First-principles data

Ag3 Au2 In1 (C2/m, No. 12) | r²SCAN | magnetic moment 0.00 μB per atom
Ba1 Mg1 Nd1 O6 Ta1 (P21, No. 4) | r²SCAN (remark: 4f moments left out) | magnetic moment 0.00 μB per atom
MnFe (P4/mmm) | r²SCAN | magnetic moment 1.25 μB per atom
Ir1 Pt2 Se5 Te1 (Pnma, No. 62) | r²SCAN | magnetic moment 0.00 μB per atom
Ba10 Te24 Th1 (P422, No. 89) | r²SCAN+rVV10 | magnetic moment 0.00 μB per atom
molybdenum difluoride dioxide (MoO2F2) (R32, No. 155) | r²SCAN | magnetic moment 0.00 μB per atom
Ga3 Ge1 Pd2 (P-4m2, No. 115) | r²SCAN | magnetic moment 0.00 μB per atom
Li1 N3 Nb1 Tc1 (P63mc, No. 186) | r²SCAN | magnetic moment 0.00 μB per atom